formula; space group; system; method; remark; electronic DOS in a window of about ±0.2 eV centered on the Fermi energy [states/eV per atom]
MgPt2Ga; P63/mmc; (11-20) surface, 10.6 Å film; HSE; doubtful; 0.329
(100) tetragonal Mo₄W₂Nb surface; I4mm, no. 107; 7.9 Å thick; vdW-DF3-opt2; -; 1.121